DFT results

Crystal; System; Functional; Remark; Result
amorphous SiO₂ surface with an OH density of 4.1 nm⁻²; "reaction O-H* + HfCl4 → O-HfCl3* + HCl at a full inhibitor layer of 2,2,6,6-tetramethyl-3,5-heptanedione (enol) (bound by Hthd + OH* → C11H19O2* + H2O; 1.4 per nm²), A = 1.45 nm² per cell"; rev-vdW-DF2//r²SCAN+rVV10; "not checked against measurements; a higher saddle may lie on the way; an unconfirmed saddle; one patch of a glass that a learned potential made; the reference layer relaxed to a lower form; the slab has a lower form"; "transition-state energy (relative to the separated reactants) -0.18 eV; activation barrier (from the adsorbed state) 0.64 eV; shift of the transition-state energy by the inhibitor (inhibited less uninhibited surface, each at its best site) 0.28 eV"
a-Si₃N₄ with 4.3 NH₂/nm² and 4.3 NH/nm²; "reaction MoO2Br2 → MoO2Br2* (in which the surface's Si-N bond parts) at a full inhibitor layer of acetic acid (bound by AcOH + NH2* → C2H3O2* + NH3; 4.3 per nm²), less one molecule per cell,, A = 1.16 nm² per cell"; HSE06-D3(BJ)//r²SCAN+rVV10; "not checked against measurements; its edge-sharing tetrahedra may be unusually reactive; one patch of a glass that a learned potential made; the slab has a lower form"; "transition-state energy (relative to the separated reactants) -0.40 eV; activation barrier (from the adsorbed state) 1.09 eV; shift of the transition-state energy by the inhibitor (inhibited less uninhibited surface, each at its best site) 0.03 eV; reaction energy (from the separated reactants to the adsorbed products) -1.34 eV"
amorphous HfO₂ surface with an OH density of 6.7 nm⁻²; "reaction O-[C5H13O2Si]* + HfCp(NMe2)3 → O-Hf(C5H5)(NMe2)2* + [C5H13O2Si]NMe2* (HfCp(NMe2)3 = (cyclopentadienyl)tris(dimethylamido)hafnium) at a full inhibitor layer of trimethoxy(propyl)silane (bound by Si(nPr)(OMe)3 + H* → SiC5H13O2* + CH4O; 2.5 per nm²), less one molecule per cell,, A = 1.19 nm² per cell"; optB88-vdW//r²SCAN+rVV10; "not checked against measurements; a higher saddle may lie on the way; an unconfirmed saddle; one patch of a glass that a learned potential made"; "transition-state energy (relative to the separated reactants) 0.74 eV; activation barrier (from the adsorbed state) 2.07 eV"
bare tungsten(110); "reaction HfCp(NMe2)3 → C11H22HfN3* + H* (by C-H scission; HfCp(NMe2)3 = (cyclopentadienyl)tris(dimethylamido)hafnium) at a full inhibitor layer of CF3COOH (bound by CF3COOH → C2OF3* + O* + ½ H2; 3.4 per nm²), A = 1.48 nm² per cell"; optB88-vdW//r²SCAN+rVV10; not checked against measurements; "transition-state energy (relative to the separated reactants) -1.56 eV; shift of the transition-state energy by the inhibitor (inhibited less uninhibited surface, each at its best site) 0.96 eV"
bare ruthenium(0001); "reaction Ru(dmbd)(CO)3 → Ru(dmbd)(CO)2* + CO* (Ru(dmbd)(CO)3 = tricarbonyl(2,3-dimethylbutadiene)ruthenium) at a full inhibitor layer of pyridine (bound by pyridine → pyridine*; 2.5 per nm²), less one molecule per cell,, A = 1.57 nm² per cell"; optB88-vdW//r²SCAN+rVV10; "not checked against measurements; an unconfirmed saddle"; "transition-state energy (relative to the separated reactants) -3.10 eV; activation barrier (from the adsorbed state) 0.02 eV"
bare Cu(111); "reaction RuCp2 → C10H9Ru* + H* (by C-H scission; RuCp2 = bis(cyclopentadienyl)ruthenium) at a full inhibitor layer of pyridine (bound by pyridine → C5H4N* + ½ H2; 4.7 per nm²), less one molecule per cell,, 1.48 nm² cell"; rev-vdW-DF2//r²SCAN+rVV10; not checked against measurements; "transition-state energy (relative to the separated reactants) 1.47 eV; activation barrier (from the adsorbed state) 1.99 eV; shift of the transition-state energy by the inhibitor (inhibited less uninhibited surface, each at its best site) 1.00 eV; reaction energy (from the separated reactants to the adsorbed products) 0.78 eV"
amorphous Al2O3; reaction Al-O + NH3 → Al-NH2 + H-O of one molecule with one Al-O bond, at one 1.83 Å bond picked for a low transition state, with the attacked Al bonded to 5 O, and the leaving O to 3 Al at angles of 118° and 148° to the bond; PBE0-D3(BJ) on r²SCAN+rVV10 geometries; "barely checked against measurements; a learned potential made the glass; other bonds change too; probably about 0.2 eV too low, to judge by coupled cluster on molecules; the search is unsure in glasses with a metal; includes a lasting rearrangement of the glass"; transition-state energy (relative to the free gas and the empty glass) 0.27 eV
hydrogenated amorphous silicon carbonitride (SiCN:H) with 39% H (modelled as Si36N22C28H54); reaction Si-N + HCl → Si-Cl + H-N of one molecule with one Si-N bond, at one 1.79 Å bond picked for a low product and as typical, with the attacked Si bonded to 4 N, and the leaving N to 3 Si at angles of 112° and 127° to the bond; r²SCAN on r²SCAN+rVV10 geometries; "barely checked against measurements; the glass is a bond-switching model; probably about 0.2 eV too low, to judge by coupled cluster on molecules; the highest of 3 saddles; a higher saddle may lie on the way"; "transition-state energy (relative to the free gas and the empty glass) 0.69 eV; activation barrier (from the molecule's lowest state beside the bond) 0.81 eV"
bare molybdenum(110); "reaction [C6H5N]H* + Mo(NtBu)2(NMe2)2 → [C6H5N]Mo(NtBu)2(NMe2)* + HNMe2 (Mo(NtBu)2(NMe2)2 = bis(tert-butylimido)bis(dimethylamido)molybdenum) at a full inhibitor layer of aniline (bound by aniline → C6H6N* + ½ H2; 2.6 per nm²), A = 1.54 nm² per cell"; optB88-vdW//r²SCAN+rVV10; "not checked against measurements; from a constrained structure, not a true saddle"; "transition-state energy (relative to the separated reactants) 0.66 eV; activation barrier (from the adsorbed state) 1.74 eV"